At the r2SCAN shifted to the HSE06 gap level, rhombohedral Mo3TiK2O12 [R-3m] shows a direct-transition absorption onset at α = 1 × 10⁴ cm⁻¹ of 3.36 eV, a theoretical excess of the optical onset over the energy gap of 0.22 eV, a direct-transition absorption onset at α = 10 × 10⁴ cm⁻¹ of 3.70 eV, a direct optical absorption coefficient α at λ = 589 nm of 0.00 per μm and an ideal solar cell efficiency for a 0.5 μm thick absorber with direct absorption only of 1.9 %. According to r2SCAN shifted to the HSE06 gap+SOC, orthorhombic Fr4IBr3 [Cmmm] has a direct-transition absorption onset at α = 1 × 10⁴ cm⁻¹ of 4.54 eV, a theoretical excess of the optical onset over the energy gap of 0.18 eV, a direct-transition absorption onset at α = 10 × 10⁴ cm⁻¹ of 5.51 eV, a direct optical absorption coefficient α at λ = 589 nm of 0.00 per μm and an ideal solar cell efficiency for a 0.5 μm thick absorber with direct absorption only of 0.0 %. According to r2SCAN shifted to the HSE06 gap, Rb4GeO4 [P21/c] has a direct-transition absorption onset at α = 1 × 10⁴ cm⁻¹ of 4.79 eV, a theoretical excess of the optical onset over the energy gap of 0.59 eV, a direct-transition absorption onset at α = 10 × 10⁴ cm⁻¹ of 5.55 eV, a direct optical absorption coefficient α at λ = 589 nm of 0.00 per μm and an ideal solar cell efficiency for a 0.5 μm thick absorber with direct absorption only of 0.0 %. According to r2SCAN+rVV10 shifted to the HSE06 gap, monoclinic PtS2Cl8 [P2_1/c] has a direct-transition absorption onset at α = 1 × 10⁴ cm⁻¹ of 3.01 eV, a theoretical excess of the optical onset over the energy gap of 0.04 eV, a direct-transition absorption onset at α = 10 × 10⁴ cm⁻¹ of 3.11 eV, a direct optical absorption coefficient α at λ = 589 nm of 0.00 per μm and an ideal solar cell efficiency for a 0.5 μm thick absorber with direct absorption only of 4.4 %. According to r2SCAN+rVV10 shifted to the HSE06 gap, C16H21N3 [Cc] has a direct-transition absorption onset at α = 1 × 10⁴ cm⁻¹ of 4.35 eV, a theoretical excess of the optical onset over the energy gap of 0.05 eV, a direct-transition absorption onset at α = 10 × 10⁴ cm⁻¹ of 5.49 eV, a direct optical absorption coefficient α at λ = 589 nm of 0.00 per μm and an ideal solar cell efficiency for a 0.5 μm thick absorber with direct absorption only of 0.0 %. At the r2SCAN shifted to the HSE06 gap level, KSnO2 [P-1] shows a direct-transition absorption onset at α = 1 × 10⁴ cm⁻¹ of 3.82 eV, a theoretical excess of the optical onset over the energy gap of 0.21 eV, a direct-transition absorption onset at α = 10 × 10⁴ cm⁻¹ of 3.96 eV, a direct optical absorption coefficient α at λ = 589 nm of 0.00 per μm and an ideal solar cell efficiency for a 0.5 μm thick absorber with direct absorption only of 0.2 %. At the r2SCAN+U shifted to the HSE06 gap level, Co3O2(BO3) [Pbam] shows a direct-transition absorption onset at α = 1 × 10⁴ cm⁻¹ of 3.17 eV, a theoretical excess of the optical onset over the energy gap of 0.37 eV, a direct-transition absorption onset at α = 10 × 10⁴ cm⁻¹ of 3.44 eV, a direct optical absorption coefficient α at λ = 589 nm of 0.00 per μm and an ideal solar cell efficiency for a 0.5 μm thick absorber with direct absorption only of 2.8 %. According to r2SCAN shifted to the HSE06 gap, monoclinic ZrHfSrBaO6 [P2_1] has a direct-transition absorption onset at α = 1 × 10⁴ cm⁻¹ of 5.41 eV, a theoretical excess of the optical onset over the energy gap of 0.21 eV, a direct-transition absorption onset at α = 10 × 10⁴ cm⁻¹ of 5.84 eV, a direct optical absorption coefficient α at λ = 589 nm of 0.00 per μm and an ideal solar cell efficiency for a 0.5 μm thick absorber with direct absorption only of 0.0 %. According to r2SCAN shifted to the HSE06 gap, monoclinic MgCuP2O7 [P2_1/c] has a direct-transition absorption onset at α = 1 × 10⁴ cm⁻¹ of 4.32 eV, a theoretical excess of the optical onset over the energy gap of 0.03 eV, a direct-transition absorption onset at α = 10 × 10⁴ cm⁻¹ of 4.51 eV, a direct optical absorption coefficient α at λ = 589 nm of 0.00 per μm and an ideal solar cell efficiency for a 0.5 μm thick absorber with direct absorption only of 0.0 %. At the r2SCAN+rVV10 shifted to the HSE06 gap level, orthorhombic ZnCeCsS3 [Cmcm] shows a direct-transition absorption onset at α = 1 × 10⁴ cm⁻¹ of 3.32 eV, a theoretical excess of the optical onset over the energy gap of 0.05 eV, a direct-transition absorption onset at α = 10 × 10⁴ cm⁻¹ of 5.55 eV, a direct optical absorption coefficient α at λ = 589 nm of 0.00 per μm and an ideal solar cell efficiency for a 0.5 μm thick absorber with direct absorption only of 1.4 %. According to r2SCAN shifted to the HSE06 gap, orthorhombic PuAc2O6 [Pnnm] has a direct-transition absorption onset at α = 1 × 10⁴ cm⁻¹ of 2.98 eV, a theoretical excess of the optical onset over the energy gap of 0.22 eV, a direct-transition absorption onset at α = 10 × 10⁴ cm⁻¹ of 4.37 eV, a direct optical absorption coefficient α at λ = 589 nm of 0.00 per μm and an ideal solar cell efficiency for a 0.5 μm thick absorber with direct absorption only of 2.7 %. At the r2SCAN shifted to the HSE06 gap level, triclinic Ba9Nb2OCN10 [P-1] shows a direct-transition absorption onset at α = 1 × 10⁴ cm⁻¹ of 2.87 eV, a theoretical excess of the optical onset over the energy gap of 0.12 eV, a direct-transition absorption onset at α = 10 × 10⁴ cm⁻¹ of 3.16 eV, a direct optical absorption coefficient α at λ = 589 nm of 0.00 per μm and an ideal solar cell efficiency for a 0.5 μm thick absorber with direct absorption only of 6.2 %. At the r2SCAN+U+rVV10 shifted to the HSE06 gap level, Rb2LiTiCl6 [C2/m] shows a direct-transition absorption onset at α = 1 × 10⁴ cm⁻¹ of 3.46 eV, a theoretical excess of the optical onset over the energy gap of 0.72 eV, a direct-transition absorption onset at α = 10 × 10⁴ cm⁻¹ of 4.72 eV, a direct optical absorption coefficient α at λ = 589 nm of 0.00 per μm and an ideal solar cell efficiency for a 0.5 μm thick absorber with direct absorption only of 0.6 %. At the r2SCAN+rVV10 shifted to the HSE06 gap level, triclinic C18H18ClFeN [P-1] shows a direct-transition absorption onset at α = 1 × 10⁴ cm⁻¹ of 4.12 eV, a theoretical excess of the optical onset over the energy gap of 0.09 eV, a direct-transition absorption onset at α = 10 × 10⁴ cm⁻¹ of 4.55 eV, a direct optical absorption coefficient α at λ = 589 nm of 0.00 per μm and an ideal solar cell efficiency for a 0.5 μm thick absorber with direct absorption only of 0.0 %. At the r2SCAN shifted to the HSE06 gap+SOC level, monoclinic NpSr2NaO6 [P2_1/c] shows a direct-transition absorption onset at α = 1 × 10⁴ cm⁻¹ of 2.92 eV, a theoretical excess of the optical onset over the energy gap of 0.01 eV, a direct-transition absorption onset at α = 10 × 10⁴ cm⁻¹ of 4.78 eV, a direct optical absorption coefficient α at λ = 589 nm of 0.00 per μm and an ideal solar cell efficiency for a 0.5 μm thick absorber with direct absorption only of 4.5 %. At the r2SCAN shifted to the HSE06 gap level, trigonal Cr2Rb3CsO8 [P-3m1] shows a direct-transition absorption onset at α = 1 × 10⁴ cm⁻¹ of 4.63 eV, a theoretical excess of the optical onset over the energy gap of 0.09 eV, a direct-transition absorption onset at α = 10 × 10⁴ cm⁻¹ of 4.66 eV, a direct optical absorption coefficient α at λ = 589 nm of 0.00 per μm and an ideal solar cell efficiency for a 0.5 μm thick absorber with direct absorption only of 0.0 %. According to r2SCAN+rVV10 shifted to the HSE06 gap, monoclinic MgLiRbBr4 [P2_1/m] has a direct-transition absorption onset at α = 1 × 10⁴ cm⁻¹ of 5.35 eV, a theoretical excess of the optical onset over the energy gap of 0.22 eV, a direct-transition absorption onset at α = 10 × 10⁴ cm⁻¹ of 6.39 eV, a direct optical absorption coefficient α at λ = 589 nm of 0.00 per μm and an ideal solar cell efficiency for a 0.5 μm thick absorber with direct absorption only of 0.0 %. At the r2SCAN shifted to the HSE06 gap level, NaSeO2Br [P21/m] shows a direct-transition absorption onset at α = 1 × 10⁴ cm⁻¹ of 3.10 eV, a theoretical excess of the optical onset over the energy gap of 0.45 eV, a direct-transition absorption onset at α = 10 × 10⁴ cm⁻¹ of 3.26 eV, a direct optical absorption coefficient α at λ = 589 nm of 0.00 per μm and an ideal solar cell efficiency for a 0.5 μm thick absorber with direct absorption only of 2.9 %. At the r2SCAN+rVV10 shifted to the HSE06 gap level, triclinic C6H8IN3O2 [P-1] shows a direct-transition absorption onset at α = 1 × 10⁴ cm⁻¹ of 3.32 eV, a theoretical excess of the optical onset over the energy gap of 0.02 eV, a direct-transition absorption onset at α = 10 × 10⁴ cm⁻¹ of 3.41 eV, a direct optical absorption coefficient α at λ = 589 nm of 0.00 per μm and an ideal solar cell efficiency for a 0.5 μm thick absorber with direct absorption only of 2.1 %. At the r2SCAN+rVV10 shifted to the HSE06 gap level, tetragonal TiLi2Na2Se4 [I-42m] shows a direct-transition absorption onset at α = 1 × 10⁴ cm⁻¹ of 3.41 eV, a theoretical excess of the optical onset over the energy gap of 0.22 eV, a direct-transition absorption onset at α = 10 × 10⁴ cm⁻¹ of 3.52 eV, a direct optical absorption coefficient α at λ = 589 nm of 0.00 per μm and an ideal solar cell efficiency for a 0.5 μm thick absorber with direct absorption only of 1.5 %. At the r2SCAN+rVV10 shifted to the HSE06 gap level, Na3Li2I3Br2 [I4/mmm] shows a direct-transition absorption onset at α = 1 × 10⁴ cm⁻¹ of 4.76 eV, a theoretical excess of the optical onset over the energy gap of 0.04 eV, a direct-transition absorption onset at α = 10 × 10⁴ cm⁻¹ of 5.79 eV, a direct optical absorption coefficient α at λ = 589 nm of 0.00 per μm and an ideal solar cell efficiency for a 0.5 μm thick absorber with direct absorption only of 0.0 %. At the r2SCAN+U shifted to the HSE06 gap level, rhombohedral ZrCoF6 [R-3m] shows a direct-transition absorption onset at α = 1 × 10⁴ cm⁻¹ of 5.17 eV, a theoretical excess of the optical onset over the energy gap of 0.13 eV, a direct-transition absorption onset at α = 10 × 10⁴ cm⁻¹ of 6.19 eV, a direct optical absorption coefficient α at λ = 589 nm of 0.00 per μm and an ideal solar cell efficiency for a 0.5 μm thick absorber with direct absorption only of 0.0 %. According to r2SCAN shifted to the HSE06 gap, K2N2SO5 [Pnma] has a direct-transition absorption onset at α = 1 × 10⁴ cm⁻¹ of 4.60 eV, a theoretical excess of the optical onset over the energy gap of 0.01 eV, a direct-transition absorption onset at α = 10 × 10⁴ cm⁻¹ of 4.64 eV, a direct optical absorption coefficient α at λ = 589 nm of 0.00 per μm and an ideal solar cell efficiency for a 0.5 μm thick absorber with direct absorption only of 0.0 %. According to r2SCAN shifted to the HSE06 gap, rhombohedral Ag2LiSbCl6 [R3] has a direct-transition absorption onset at α = 1 × 10⁴ cm⁻¹ of 4.18 eV, a theoretical excess of the optical onset over the energy gap of 0.15 eV, a direct-transition absorption onset at α = 10 × 10⁴ cm⁻¹ of 4.21 eV, a direct optical absorption coefficient α at λ = 589 nm of 0.00 per μm and an ideal solar cell efficiency for a 0.5 μm thick absorber with direct absorption only of 0.0 %. At the r2SCAN shifted to the HSE06 gap level, LiSrIrF6 [P312] shows a direct-transition absorption onset at α = 1 × 10⁴ cm⁻¹ of 4.85 eV, a theoretical excess of the optical onset over the energy gap of 0.08 eV, a direct-transition absorption onset at α = 10 × 10⁴ cm⁻¹ of 8.81 eV, a direct optical absorption coefficient α at λ = 589 nm of 0.00 per μm and an ideal solar cell efficiency for a 0.5 μm thick absorber with direct absorption only of 0.0 %. According to r2SCAN shifted to the HSE06 gap, BaGaAlO4 [C2] has a direct-transition absorption onset at α = 1 × 10⁴ cm⁻¹ of 5.50 eV, a theoretical excess of the optical onset over the energy gap of 0.14 eV, a direct-transition absorption onset at α = 10 × 10⁴ cm⁻¹ of 6.20 eV, a direct optical absorption coefficient α at λ = 589 nm of 0.00 per μm and an ideal solar cell efficiency for a 0.5 μm thick absorber with direct absorption only of 0.0 %. At the r2SCAN shifted to the HSE06 gap level, monoclinic RbRhS2O8 [C2/m] shows a direct-transition absorption onset at α = 1 × 10⁴ cm⁻¹ of 3.89 eV, a theoretical excess of the optical onset over the energy gap of 0.45 eV, a direct-transition absorption onset at α = 10 × 10⁴ cm⁻¹ of 5.13 eV, a direct optical absorption coefficient α at λ = 589 nm of 0.00 per μm and an ideal solar cell efficiency for a 0.5 μm thick absorber with direct absorption only of 0.1 %. According to r2SCAN shifted to the HSE06 gap, tetragonal Ca4SeS3 [P4/mmm] has a direct-transition absorption onset at α = 1 × 10⁴ cm⁻¹ of 4.09 eV, a theoretical excess of the optical onset over the energy gap of 0.86 eV, a direct-transition absorption onset at α = 10 × 10⁴ cm⁻¹ of 4.23 eV, a direct optical absorption coefficient α at λ = 589 nm of 0.00 per μm and an ideal solar cell efficiency for a 0.5 μm thick absorber with direct absorption only of 0.4 %. At the r2SCAN+U shifted to the HSE06 gap level, ZnV2O4 [Cm] shows a direct-transition absorption onset at α = 1 × 10⁴ cm⁻¹ of 2.97 eV, a theoretical excess of the optical onset over the energy gap of 0.20 eV, a direct-transition absorption onset at α = 10 × 10⁴ cm⁻¹ of 3.17 eV, a direct optical absorption coefficient α at λ = 589 nm of 0.00 per μm and an ideal solar cell efficiency for a 0.5 μm thick absorber with direct absorption only of 4.8 %. At the r2SCAN shifted to the HSE06 gap level, monoclinic Pt2CdNa2O6 [C2/m] shows a direct-transition absorption onset at α = 1 × 10⁴ cm⁻¹ of 3.41 eV, a theoretical excess of the optical onset over the energy gap of 0.27 eV, a direct-transition absorption onset at α = 10 × 10⁴ cm⁻¹ of 3.57 eV, a direct optical absorption coefficient α at λ = 589 nm of 0.00 per μm and an ideal solar cell efficiency for a 0.5 μm thick absorber with direct absorption only of 1.5 %. At the r2SCAN+U+rVV10 shifted to the HSE06 gap level, monoclinic CrScKBr6 [C2/c] shows a direct-transition absorption onset at α = 1 × 10⁴ cm⁻¹ of 2.96 eV, a theoretical excess of the optical onset over the energy gap of 0.07 eV, a direct-transition absorption onset at α = 10 × 10⁴ cm⁻¹ of 5.09 eV, a direct optical absorption coefficient α at λ = 589 nm of 0.00 per μm and an ideal solar cell efficiency for a 0.5 μm thick absorber with direct absorption only of 1.9 %. According to r2SCAN+rVV10 shifted to the HSE06 gap, trigonal TcLiRbCl6 [P-31c] has a direct-transition absorption onset at α = 1 × 10⁴ cm⁻¹ of 3.41 eV, a theoretical excess of the optical onset over the energy gap of 0.10 eV, a direct-transition absorption onset at α = 10 × 10⁴ cm⁻¹ of 4.11 eV, a direct optical absorption coefficient α at λ = 589 nm of 0.00 per μm and an ideal solar cell efficiency for a 0.5 μm thick absorber with direct absorption only of 1.3 %.